Computed values

We ran RPBE on grain boundary diffusion of P along the Σ7 (321)[-111] symmetric tilt boundary in fcc Rh (remark: the same calculation in r2SCAN missed its lab check) and found that its energy barrier for migration along [-111] of the pair formed by P on a Rh site and a Rh vacancy is 0.92 eV, its energy barrier for migration along [1-45] of the pair formed by P on a Rh site and a Rh vacancy is 1.41 eV, its P interstitial(cy) migration barrier along [-111] is 1.61 eV and its P interstitial(cy) migration barrier along [1-45] is 1.84 eV.